Computed values

* orthorhombic intermetallic Ba₆Mg₅Ag (0 1 0) surface [Cmmm], film 9.0 angstroms in thickness: hybrid DFT (HSE06) (remark: doubtful: it includes the strain energy of another functional's geometry) surface energy 0.47 J/m2
* tetragonal intermetallic Zr₄RuRh (1 0 1) surface [P4/mmm], film 12.5 angstroms in thickness: optB88-vdW (remark: doubtful: it includes the strain energy of another functional's geometry) surface energy 2.08 J/m2
* trigonal ordered Hg₀.₂₅Zn₀.₇₅S₀.₂₅Te₀.₇₅ (11-20) surface [P3m1], film 8.5 angstroms in thickness: SevenNet-0 (machine-learned potential) surface energy 0.06 J/m2
* orthorhombic intermetallic CaMg₅Pt₆ (0 1 0) surface [Cmmm], film 12.7 angstroms in thickness: PET-MAD-S 1.6 (machine-learned potential) surface energy 1.47 J/m2
* tetragonal intermetallic CaV₂Ga₄ (1 0 1) surface [I4/mmm], film 8.1 angstroms in thickness: HISS (remark: doubtful: it includes the strain energy of another functional's geometry) surface energy 1.58 J/m2
* rhombohedral sodium lutetium oxide (NaLuO₂) [R-3m], (10-10) surface plane, film 9.5 angstroms in thickness: DFT (PBEsol) surface energy 1.84 J/m2
* ZrAsS [Immm], (100) surface, 5.4 Å film: r2SCAN+SOC (remark: doubtful: it includes the strain energy of another functional's geometry) surface energy 1.16 J/m2
* hexagonal intermetallic LaRuZn (10-10) surface [P-62m], film 6.0 angstroms in thickness: DFT (r2SCAN) surface energy 1.11 J/m2
* tetragonal intermetallic W₆Mo (1 0 1) surface [I4/mmm], film 9.4 angstroms in thickness: DFT (r2SCAN) surface energy 4.17 J/m2
* tetragonal gold silver sulfide (AuAg₂S₂) [I4/mmm], (1 0 1) surface plane, film 3.6 angstroms in thickness: vdW-DF-C09 (remark: doubtful: it includes the strain energy of another functional's geometry) surface energy 0.70 J/m2
* orthorhombic Sr₂CdPAs (1 0 0) surface [Cmc2₁], film 8.7 angstroms in thickness: hybrid DFT (HSE06) surface energy 0.90 J/m2
* tetragonal intermetallic RhCu₂In (1 0 0) surface [I-4m2], film 3.9 angstroms in thickness: DFT (r2SCAN) surface energy 1.47 J/m2
* monoclinic strontium rhodium arsenide (SrRh₂As₂) [P2₁/c], (0 0 1) surface plane, film 8.4 angstroms in thickness: DFT (r2SCAN) surface energy 0.82 J/m2
* monoclinic magnesium copper indium telluride (MgCuInTe₃) [Cm], (0 1 0) surface plane, film 6.6 angstroms in thickness: PET-OMat-S (machine-learned potential) surface energy 0.31 J/m2
* tetragonal lanthanum rhodium palladium silicide (LaRhPdSi₂) [I-4m2], (1 0 0) surface plane, film 6.2 angstroms in thickness: r2SCAN+SOC (remark: doubtful: it includes the strain energy of another functional's geometry) surface energy 1.44 J/m2
* Ta3TiC4 [R-3m], (11-20) surface, 6.2 Å film: MACE-MPA-0 (machine-learned potential) surface energy 2.91 J/m2
* tetragonal intermetallic TaMo₈ (1 1 0) surface [I4/mmm], film 6.7 angstroms in thickness: PET-MAD-S 1.6 (machine-learned potential) surface energy 3.00 J/m2
* rhombohedral LuSF (11-20) surface [R-3m], film 7.8 angstroms in thickness: DFT (PBEsol) surface energy 0.77 J/m2
* monoclinic Li₃SbNi₂O₆ (0 1 0) surface [C2/m], film 8.9 angstroms in thickness: r2SCAN+rVV10 surface energy 1.57 J/m2
* tetragonal intermetallic MnFeSn₄ (1 0 0) surface [I422], film 12.9 angstroms in thickness: PET-OMat-S (machine-learned potential) surface energy 0.89 J/m2
* orthorhombic strontium aluminum germanide (Sr₃Al₂Ge₂) [Immm], (0 1 0) surface plane, film 7.2 angstroms in thickness: DFT (r2SCAN) surface energy 0.92 J/m2
* tetragonal CeCuOTe (1 0 0) surface [P4/nmm], film 12.1 angstroms in thickness: PBEsol+SOC (remark: doubtful) surface energy 0.72 J/m2
* PtB [I4/mmm], (100) surface, 7.6 Å film: DFT (LDA) (remark: doubtful: it includes the strain energy of another functional's geometry) surface energy 2.48 J/m2
* tetragonal intermetallic La₅PtZn₄ (1 1 0) surface [P4/mmm], film 5.2 angstroms in thickness: DFT (r2SCAN) (remark: doubtful: the cells may differ in a second way, such as a distortion that only some of them made, so their differences needn't come from the stated change) surface energy 0.86 J/m2
* La3PtCu [C2/m], (010) surface, 4.0 Å film: PET-MAD-S 1.6 (machine-learned potential) surface energy 0.87 J/m2
* tetragonal ordered Mg₀.₅Hg₀.₅Te (1 1 0) surface [I-42d], film 13.7 angstroms in thickness: hybrid DFT (HSE06) surface energy 0.23 J/m2
* orthorhombic intermetallic Pd₆AuZn₂ (0 1 0) surface [Fmmm], film 10.9 angstroms in thickness: MACE-MPA-0 (machine-learned potential) surface energy 1.46 J/m2
* LaO [I-43m], (001) surface, 11.1 Å film: TM (remark: doubtful: it includes the strain energy of another functional's geometry) surface energy 0.67 J/m2
* tetragonal intermetallic Ag₄Al₃ (0 0 1) surface [I4/mmm], film 13.9 angstroms in thickness: r2SCAN+D4 (remark: doubtful: it includes the strain energy of another functional's geometry) surface energy 1.57 J/m2
* monoclinic intermetallic Ti₂Ru₃Ni₂Al₃ (1 1 0) surface [C2/m], film 8.0 angstroms in thickness: SCAN+rVV10 (remark: doubtful: it includes the strain energy of another functional's geometry) surface energy 2.81 J/m2
* NbRu3 [I4/mmm], (100) surface, 5.8 Å film: HSE03 (remark: doubtful: it includes the strain energy of another functional's geometry) surface energy 3.02 J/m2
* YZn2Ge2 [Cmcm], (001) surface, 7.9 Å film: hybrid DFT (HSE06) (remark: doubtful: it includes the strain energy of another functional's geometry) surface energy 1.08 J/m2